Simulation summary

We ran HSE12s on the (001) facet of ZrTiSi in No. 139 (slab thickness = 7.3 Å) (remark: doubtful: it includes the strain energy of another functional's geometry) and found that its surface energy is 1.85 J/m².

When the (10-10) facet of Y3PtGa3Sn2 in No. 189 (slab thickness = 18.8 Å) is calculated with DFT (r2SCAN), the surface energy is 0.72 J/m².

We ran DFT-PBEsol on the (100) facet of Zr6MoRh in No. 139 (slab thickness = 9.3 Å) and found that its surface energy is 1.73 J/m².

When the (110) facet of Hf4ZrC5 in No. 139 (slab thickness = 4.6 Å) is calculated with DFT-PBEsol, the surface energy is 2.04 J/m².

We ran HISS on the (100) surface of Ti4TaN4 in I4/m (6.6 Å film) (remark: doubtful: it includes the strain energy of another functional's geometry) and found that its surface energy is 2.53 J/m².

When the (110) facet of Zr3TiRh4 in No. 123 (slab thickness = 8.8 Å) is calculated with PET-OMAD-S (machine-learned potential), the surface energy is 1.61 J/m².

We ran PET-OMat-S (machine-learned potential) on the (11-20) facet of LaYSeS in No. 160 (slab thickness = 12.1 Å) and found that its surface energy is 0.84 J/m².

We ran r2SCAN+D3(BJ) on the (11-20) surface of Ca2Zn2SiGe in P-6m2 (8.4 Å film) and found that its surface energy is 1.37 J/m².